Calculated properties

crystal; space group; system; functional; lattice thermal conductivity within one 100 nm grain (a) [W/(m K)]; lattice thermal conductivity within one 100 nm grain (b) [W/(m K)]; lattice thermal conductivity within one 100 nm grain (c) [W/(m K)]
trigonal Ba3Hf2O9Ti; P-3m1, No. 164; temperature: 300 K; r²SCAN; 4.4; 4.4; 4.5
trigonal GeNiO6Te; P-31c, No. 163; temperature: 300 K; r2SCAN+U; 9.4; 9.4; 6.1
orthorhombic Hg2MgTe3; Cmc2_1, No. 36; temperature: 300 K; r2SCAN+rVV10; 0.28; 0.30; 0.39
YCr(BO3)2; R-3; at 600 K; r2SCAN+U; 4.9; 4.9; 3.5
hexagonal AgCuFe2O4; P-6m2, No. 187; temperature: 600 K; r2SCAN+U; 5.2; 5.2; 6.9
monoclinic Ag3Ir2LiO6; C2/m, No. 12; temperature: 300 K; r²SCAN; 2.9; 2.4; 4.2
MgGeTeO6; P-31c; at 300 K; r²SCAN; 9.4; 9.4; 4.3
tetragonal AgInMn2S4; I-42m, No. 121; temperature: 300 K; r²SCAN; 1.6; 1.6; 1.4
hexagonal CaIn2P2; P6_3/mmc, No. 194; temperature: 600 K; r²SCAN; 2.1; 2.1; 1.5
arsenopyrite-type rhodium diantimonide; -; temperature: 300 K; r²SCAN; 7.9; 9.7; 8.6
tetragonal BeSb2Si; I-42d, No. 122; temperature: 600 K; r2SCAN+rVV10; 13; 13; 12
B7FO13Zn3 boracite; -; temperature: 300 K; r²SCAN; 3.4; 3.4; 3.6
SrTiTeO6; P312; at 300 K; r²SCAN; 5.0; 5.0; 2.7
trigonal InO6TeY; P-31c, No. 163; temperature: 600 K; r²SCAN; 3.5; 3.5; 2.7
Ba4Nb2TeO12; R3m; at 600 K; r²SCAN; 1.5; 1.5; 1.0
rhombohedral nickel stannate; R3c, No. 161; temperature: 300 K; r2SCAN+U; 9.0; 9.0; 9.8
barium chloroarsenate apatite; -; temperature: 300 K; r²SCAN; 0.81; 0.81; 1.0
β-B2HfO5; -; temperature: 600 K; r²SCAN; 4.0; 4.6; 4.8
MnGaIrO6; C2/c; at 600 K; r2SCAN+U; 3.6; 3.9; 2.9
monoclinic manganese phosphorus trisulfide; C2/m, No. 12; temperature: 600 K; r2SCAN+rVV10; 2.5; 2.4; 0.80
rhodonite (manganese metasilicate); P-1, No. 2; temperature: 600 K; r2SCAN+U; 1.3; 1.4; 1.7
orthorhombic LaMg2N4Ta; Pmn2_1, No. 31; temperature: 600 K; r²SCAN; 4.0; 1.8; 2.7
ScTaO4; Pnc2; at 600 K; r²SCAN; 3.6; 3.9; 3.3
tetragonal Cd2OS; I-42d, No. 122; temperature: 300 K; r²SCAN; 3.4; 3.4; 3.2